DFT results

With rev-vdW-DF2, we obtain for SiN surface species on a CoSi2(111) slab with silicon termination a shortest bond from adsorbate N to surface Si of 1.69 Å, a shortest bond from adsorbate N to surface Co of 2.08 Å, a shortest bond from adsorbate Si to surface Co of 2.44 Å, a shortest bond from adsorbate Si to surface Si of 2.62 Å and a N-Si bond length within the adsorbate of 1.68 Å.